Calculated properties

According to derived from G0W0 from r²SCAN, ordered GeTe0.5Se0.5 (space group R-3m, no. 166) (gap: G0W0, wavelength: 1064, thickness: 500) has a computed G0W0 band gap of 0.48 eV.
According to phonons alone in PBEsol, at 300 K, cubic perovskite BaMoO3 (space group Pm-3m, no. 221) has an electron mean free path at room temperature of 11.7 nm.
At the HSE06 level, Sc2Te3 (space group Immm, no. 71) shows a computed direct gap Eg^dir of 1.33 eV.
At the r²SCAN+rVV10 level, YTl3O (space group P4/nmm) shows a formation energy from the elements of -1.4 eV per atom.
In the lab, LaAs (Fm-3m) shows a cohesive energy of 1039 kJ/mol, or 5.384 eV per atom (heats of formation). At the r²SCAN+rVV10 level, CsCl-type LaAs shows a density of 6.87 g/cm³, an E_coh of 5.10 eV per atom and an electronic density of states at the Fermi level N(EF) of 0.265 per eV per atom.
According to PBEsol, K2PoF6 (space group P-31m, no. 162) has a computed direct gap Eg^dir of 4.95 eV.
According to PBEsol, NaCa3N (space group P3m1, no. 156) has a minimum plasma frequency over all directions of 0.92 eV, an ωp (maximum over directions) of 3.56 eV, a root-mean-square Fermi speed ⟨v_F²⟩^(1/2) of 4.46 10⁵ m/s, a product of bulk resistivity and electron mean free path of 25.9 10⁻¹⁶ Ω m², a minimum ρλ over the transport axes of 18.0 10⁻¹⁶ Ω m² and a resistivity × electron MFP, worst axis of 203.6 10⁻¹⁶ Ω m².
At the a learned potential, on a structure that the potential relaxed and DFT didn't level, Na4MgMoN4 (space group I222, no. 23) shows a MLIP-relaxed volume (no DFT relaxation) of 14.78 Å3/atom, an E_f (MLIP energy and geometry, not DFT-relaxed) of -0.389 eV per atom and an energy relative to competing phases from a machine-learning potential, on a geometry optimized with the potential but not with DFT of 49 meV atom⁻¹.
According to r²SCAN+D4, SbOBr (space group C2/m) has a formation energy with respect to competing phases of 8 meV atom⁻¹.
According to PBE, CuAsTe2 (space group P63mc, no. 186) has a formation energy from the elements of 0.0 eV per atom.
According to PBEsol, Pt3Hg (space group P4/mmm) has a line resistivity at 8 nm linewidth and 300 K (square cross-section) of 19.7 μΩ·cm.
At the r2SCAN level, Ca4Y2NiPt (space group Amm2) shows a max. atomic moment of 0.10 μB, a μ_0M_s of 0.07 T and a magnitude of the spin polarisation P at the Fermi energy of 31 %.
According to PBEsol, from the optical spectrum, ScAlGe (space group Cmcm, no. 63) (wavelength: 250, thickness: 10) has a conduction-electron plasma energy of 3.93 eV.
According to HSE06, CaCdS2 (space group R-3m, no. 166) has a formation energy from the elements of -1.5 eV per atom.
According to r2SCAN, BeGa2I4 (space group P21, no. 4) has a density of 4.34 g/cm³, a formation energy with respect to competing phases of 68 meV atom⁻¹ and an E_coh of 2.52 eV per atom.
At the r²SCAN+rVV10 level, Rb2Ni3Se4 (space group Fmmm) shows a volume of 24 Å3/atom.